| crystal | symmetry | theory | net spin moment [μB per atom] |
|---|---|---|---|
| orthorhombic Y2W3O12 | Pbcn | HSE | 0.0 |